Calculated properties

initially bare ZrN(100), after adsorbing 2.4 Br per nm², reaction HBr(g) → Br(surface) + 1/2 H2(g), 0.84 nm² cell / r²SCAN+rVV10 (remark: not checked against measurements) / average reaction energy from zero to this coverage -2.59 eV
Ru(10-10) + 17.4 N/nm² (adsorbed on the bare surface), reaction N(g) → N(surface), 0.92 nm^2 surface supercell / RPBE//r²SCAN+rVV10 (remark: r2SCAN+rVV10 missed its lab check; a rebuilt layer, which a real surface needn't reach; r2SCAN+rVV10's magnetism here may be an artefact) / average reaction energy from zero to this coverage -4.76 eV
S-substituted bixbyite Y2O3(111) (1.5 O per nm² replaced by S, starting from the bare surface), reaction O(surface) + 1/2 S2(g) → S(surface) + 1/2 O2(g), 1.94 nm^2 surface supercell / r²SCAN+rVV10 (remark: not checked against measurements) / average reaction energy from zero to this coverage 1.42 eV
rutile-type SnO2(110) with an adsorbed coverage of 3.1 H per nm² on the initially bare surface, reaction H(g) → H(surface), 1.29 nm^2 surface supercell / HSE06//r²SCAN+rVV10 (remark: not checked against measurements; a rebuilt layer, which a real surface needn't reach; electrons probably enter the slab's conduction band, so it's sensitive to the cell and method; sensitive to the slab's thickness) / average reaction energy from zero to this coverage -3.21 eV
initially bare rutile-phase GeO2(110) with O replaced by F (2 F per O) at an areal density of 0.9 O nm⁻², reaction O(surface) + 2 HF(g) → 2 F(surface) + H2O(g), 1.07 nm^2 surface supercell / r²SCAN+rVV10 (remark: not checked against measurements; sensitive to the slab's thickness) / average reaction energy from zero to this coverage -1.68 eV
Pd(100) + 9.9 Cl/nm² (adsorbed on the bare surface), reaction Cl(g) → Cl(surface), 1.21 nm^2 surface supercell / RPBE//r²SCAN+rVV10 (remark: r2SCAN+rVV10 missed its lab check; its electronic state is in doubt; r2SCAN+rVV10's magnetism here may be an artefact) / average reaction energy from zero to this coverage -2.08 eV
Al(100) + 12.6 I/nm² (adsorbed on the bare surface), reaction 1/2 I2(g) → I(surface), 1.27 nm^2 surface supercell / RPBE//r²SCAN+rVV10 (remark: r2SCAN+rVV10 missed its lab check; a lower structure may exist; a rebuilt layer, which a real surface needn't reach) / average reaction energy from zero to this coverage -0.74 eV / avg. reaction energy, initial coverage 9.4 nm⁻², final coverage as stated -0.13 eV
InP(110) slab, initially bare, with O surface coverage of 0.7 atoms per square nanometre, reaction 1/2 O2(g) → O(surface), 1.47 nm^2 surface supercell / HSE06//r²SCAN+rVV10 (remark: r2SCAN+rVV10 missed its lab check on metals; this coverage is unstable against its neighbours, or a lower structure was missed) / average reaction energy from zero to this coverage -1.54 eV